DFT results

r²SCAN+rVV10 with HSE06 band edges predicts that the point defect Ga_Al in tetragonal ordered AlSb0.5As0.5 (#115) (ordered alloy) has a stable dopant charge state q (the only one) of 0.00 e. DD-RSH-CAM gives Sc on Al's site in InAl3As4 (P-43m) (an ordered alloy) a stable dopant charge state q (the only one) of 0.00 e. r²SCAN with HSE06 band edges gives the point defect K_i in cubic ordered Ga0.75Al0.25P (#215) (ordered alloy) (remark: the carriers may be the host's own; a lower state may be missing; a further charge may be stable) a stable dopant charge state q (the only one) of 1 e. DD-RSH-CAM predicts that the point defect Nb_Al in tetragonal ordered Ga0.5Al0.5Sb (#115) (ordered alloy) has a stable dopant charge state q (the only one) of 0.00 e. r²SCAN with HSE06 band edges gives the point defect P_As in luzonite Ga0.75Al0.25As (ordered alloy) a stable dopant charge state q (the only one) of 0.00 e. DD-RSH-CAM predicts that Sc on Bi's site in rhombohedral Bi2Te3 (R-3m) (remark: this method missed its lab check) has a stable dopant charge state q (the only one) of 0.00 e. DFT-HSE06 predicts that the point defect Te_Se in cubic ordered Mg0.25Zn0.75Se (#215) (ordered alloy) (remark: a further charge may be stable) has a stable dopant charge state q (the only one) of 0.00 e. DD-RSH-CAM predicts that the point defect P_Sb in monoclinic BiSbTe3 (#10) (ordered alloy) (remark: this method missed its lab check) has a stable dopant charge state q (the only one) of 0.00 e. DFT-HSE06 gives the point defect Mn_Mg in cubic ordered Mg0.125Zn0.875Se (#216) (ordered alloy) (remark: this method missed its lab check) a stable dopant charge state q (the only one) of 0.00 e. DD-RSH-CAM predicts that the point defect Te_Se in monoclinic As2Se3 (#12) (Wyckoff letter i, multiplicity 4, bonded to 3 As, mean bond length 2.62 Å) (remark: a lower state may be missing; this method missed its lab check) has a stable dopant charge state q (the only one) of 0.00 e. DFT-HSE06 predicts that the point defect Sc_Al in cubic ordered Ga0.25Al0.75P (#215) (ordered alloy) has a stable dopant charge state q (the only one) of 0.00 e. DD-RSH-CAM predicts that the point defect Y_Al in cubic ordered In0.25Al0.75P (#215) (ordered alloy) has a stable dopant charge state q (the only one) of 0.00 e. r²SCAN+rVV10 with HSE06 band edges predicts that the point defect Rh_In in InSb (remark: this method missed its lab check) has a stable dopant charge state q (the only one) of 0.00 e. DD-RSH-CAM predicts that O on S's site in Ge4Se3S (P-1) (an ordered alloy) has a stable dopant charge state q (the only one) of 0.00 e. DFT-HSE06 predicts that the point defect As_P in tetragonal ordered In0.5Al0.5P (#115) has a stable dopant charge state q (the only one) of 0.00 e.